Calculated properties

Task: estimate the GGA-PBEsol result for a neutral gallium-on-lithium antisite in full-Heusler LiIrGa$_2$ (32 atoms per supercell).
Answer: density of states within about 0.4 eV of the Fermi energy 0.406 states/eV per atom

Q: What does LDA give for tetragonal MnGaGe in P4/nmm, #129?
A: The density of states within about 0.4 eV of the Fermi energy is 0.664 states/eV per atom, the spin polarization near the Fermi level is -11.49 % and the maximum local spin moment is 2.315 Bohr magnetons.
In experiments on it, the ordered moment is 1.66 μB (Cu2Sb type, for Mn, M(I) site).

Q: What does r²SCAN give for trigonal ordered In$_{2.5}$Al$_{0.5}$N$_2$P in P3m1, #156?
A: The density of states within about 0.4 eV of the Fermi energy is 0.081 states/eV per atom.

Task: estimate the r2SCAN+D3(BJ) result for La4InTe3 in I4/mmm.
Answer: density of states within about 0.4 eV of the Fermi energy 0.444 states/eV per atom

Q: What does HSE give for A15 Mo$_3$Ir?
A: The density of states within about 0.4 eV of the Fermi energy is 0.841 states/eV per atom.

Q: What does HSE give for Nb3CN2 in Cmc21?
A: The density of states within about 0.4 eV of the Fermi energy is 0.277 states/eV per atom.

Q: What does GGA-PBEsol give for a neutral N interstitial in PdAl5 in I4/mcm (48-atom cell)?
A: The density of states within about 0.4 eV of the Fermi energy is 0.272 states/eV per atom.

Q: What does HISS give for Al substituting for Ga in Y4GaTeSe2 in P2/m (1 in 4)?
A: The density of states within about 0.4 eV of the Fermi energy is 0.305 states/eV per atom.

Task: estimate the HSE12 result for Pt7Cu in Fm-3m.
Answer: density of states within about 0.4 eV of the Fermi energy 0.766 states/eV per atom

Q: What does OFR2 give for As substituting for P in CaRh2P2 in I4/mmm (10% As)?
A: The density of states within about 0.4 eV of the Fermi energy is 0.548 states/eV per atom.

Q: What does HISS give for germanium at the silicon position in tetragonal HfNi$_2$Si$_2$ in I4/mmm, #139 (1 of 18 replaced)?
A: The density of states within about 0.4 eV of the Fermi energy is 0.301 states/eV per atom.

Q: What does r2SCAN+SOC give for silver at the zinc position (site 5 of 7) in triclinic MgHfZn$_{11}$ in P$\bar{1}$, #2 (1 of 22 replaced)?
A: The density of states within about 0.4 eV of the Fermi energy is 0.227 states/eV per atom.